Simulation summary

Calculations on Rb3SmF6 (No. 14) with r2SCAN+rVV10 yield a ΔEf of -3.55 eV atom⁻¹.
With r2SCAN, we obtain for ZrMoAl (No. 38) a particle elongation (Gibbs–Wulff construction) of 1.05, an equilibrium crystal shape (ECS) flatness of 1.04, a Wulff-shape surface energy Σγ_hkl A_hkl/ΣA_hkl of 2.18 J/m2, an energy of formation of a 5 nm nanocrystal of -0.066 eV atom⁻¹ and a particle sphericity from the Wulff construction of 0.97.